DFT results

DFT (PBEsol) run on monoclinic Co3Ni3P2As4 (Cm, No. 8), ε_biax = +1.6% in the (010) plane finished: mean density of states in a window of roughly ±0.4 eV centred on E_F = 0.481 states/eV per atom, ΔE vs. the undeformed cell = 4.382 meV/atom, mean in-plane normal stress in the tension-positive convention = 3.406 GPa
DFT (PBEsol) run on rhombohedral intermetallic CaMg4Sc (R3m, No. 160) finished: mean density of states in a window of roughly ±0.4 eV centred on E_F = 0.946 states/eV per atom